amorphous InGaZnO_x (In/Ga/Zn molar ratio 5/1/6), O atom (bonded to 2 In and 2 Zn; 3.22 Å from the defect) at interstitial H (charge -1; as a hydroxyl; nearest metals Zn at 2.5 Å, In at 2.6 Å, In at 2.6 Å, Ga at 2.7 Å and Zn at 2.9 Å)
functional: LAK on r2SCAN geometries
remark: such values missed their lab check; a learned potential made the glass; it may ionize in a larger cell; metals trap two of the electrons, and in HSE06 such forms are almost never as stable as charge +1
quadrupole coupling C_Q of ¹⁷O: -3.42 MHz